Hf3Sb (I-4): theory against experiment

### Lattice constant c
| source | value | notes |
|---|---|---|
| r2SCAN meta-GGA | 5.663 Å | calculated |
| measured | 5.636 Å | Fe3P type, X-ray powder diffraction |

### Lattice constant a
| source | value | notes |
|---|---|---|
| r2SCAN meta-GGA | 11.2 Å | calculated |
| measured | 11.19 Å | Fe3P type, X-ray powder diffraction |

### Density
| source | value | notes |
|---|---|---|
| r²SCAN+rVV10 | 12.42 g/cm³ | calculated |
| r2SCAN meta-GGA | 12.28 g/cm³ | calculated |
| DFT (PBEsol) | 12.6 g/cm³ | calculated |
| measured | 12.37 g/cm³ | Fe3P type, X-ray density, X-ray powder diffraction |